Computed values

formula & symmetry & case & functional & result \\
\hline
Ir$_3$Fe & Pm$\bar{3}$m & - & PET-OMat-S (machine-learned potential) & V/N 13.9 A^3/atom \\
Ba$_3$As$_2$S$_8$ & P$\bar{3}$m1 & - & DFT-HSE06 & conduction-band effective mass 0.41 m₀ \\
AgTeS2 & Pmn21 & +2% biaxial strain in the (010) plane, other dimensions held & DFT-PBEsol & strain energy 3.550 meV per atom; mean in-plane normal stress in the tension-positive convention 1.174 GPa \\
VWFe4 & F-43m & - & DFT-PBEsol & C$_{44}$ 132.2 GPa; largest local magnetic moment (spin contribution) 0.866 μ_B; VRH Poisson's ratio 0.297; v$_L$ (polycrystal) 6.245 km/s; polycrystalline transverse sound velocity 3.354 km/s; Debye temperature from elastic constants 494.2 K \\
AlRh$_2$Mn & P4/mmm & - & DFT-HSE06 & density of states N(E) averaged over approximately E$_F$ ± 0.2 eV 0.248 states/eV per atom; electron spin polarization in an energy window around E$_F$ 3.00 %; largest local magnetic moment (spin contribution) 4.241 μ_B \\
TiHfS$_2$Se$_2$ & P$\bar{3}$m1 & +1% biaxial strain in the (0001) plane, other dimensions held & rev-vdW-DF2 & density of states N(E) averaged over approximately E$_F$ ± 0.2 eV 0.272 states/eV per atom; strain energy 1.537 meV per atom; mean in-plane normal stress in the tension-positive convention 1.361 GPa \\
ZnPt$_2$Fe & Pmmm & spins up-up-down & AM05 & magnetic moment per atom 0.29 μ_B/atom \\
Pb$_2$AuPt & Pmma & - & DFT-HSE06 & density of states N(E) averaged over approximately E$_F$ ± 0.2 eV 0.339 states/eV per atom \\